First-principles data

When a surface O atom (bonded to O and 3 La; 1.4 Å below the adsorbate-free surface's top heavy atom) beside reacted SF6 (split into F4S (on La) and 2 × F (on La)) on bare h-La₂O₃(0001) (adsorption density 0.83 nm⁻²) is calculated with r²SCAN+rVV10 (remark: other products may be lower), the O-O bond distance is 1.48 angstrom, the smallest bonded O–La distance is 2.42 angstrom and the length of the longest oxygen–lanthanum bond is 2.49 angstrom.
We ran r²SCAN+rVV10 on an O atom (in C4H10GaO3; bonded to O and Ga; accepting an H bond from O) of the adsorbed product of the step O-GaEt2* + O3 → O-GaEt(OOOEt)* (earlier: GaEt3 binds at O-H and loses Et as C2H6) on α-cristobalite SiO2(101) with 4.9 single silanols per nm² (coverage 0.61 per nm²) (remark: the product may have lower forms) and found that its O-O bond distance is 1.44 angstrom, its interatomic distance between bonded O and Ga atoms is 1.85 angstrom, its H-bond distance as acceptor, measured to the H on the donor O is 1.63 angstrom and its Δz above the uppermost heavy atom of the adsorbate-free surface is 1.2 angstrom.
When Ge_Y-Oᵢ in cubic Y₂O₃ (C1-symmetric defect with net charge +2) is calculated with PBEsol at r²SCAN's lattice, the d(O–O) at the defect is 1.396 angstrom.
When Hf on Al's site next to interstitial O in α-Al2O3 (space group R-3c) (charge +2, C1 symmetry) is calculated with r2SCAN, the d(O–O) at the defect is 1.380 angstrom and the total spin magnetic moment is 1 μB.
We ran HSE06 at r²SCAN's lattice on Ti_Zr-Oᵢ in monoclinic ZrO₂ (C1-symmetric defect with net charge +1) and found that its d(O–O) at the defect is 1.331 angstrom.